Compound & Space group & Method & Remark & Formation energy [eV per atom] \\
\hline
Ni3CuAl2 & P3m1 & r2SCAN+rVV10 & doubtful: it includes the strain energy of another functional's geometry & -0.17 \\
Ga1 Sc5 Te4 & I4/m, no. 87 & DFT-PBEsol & - & -1.07 \\
Ni1 O1 Se1 & P2_13, no. 198 & DFT-r2SCAN & - & -0.43 \\
Sc2Ti2BiSb & Cmmm & DFT-HSE06 & doubtful: it includes the strain energy of another functional's geometry & -0.64 \\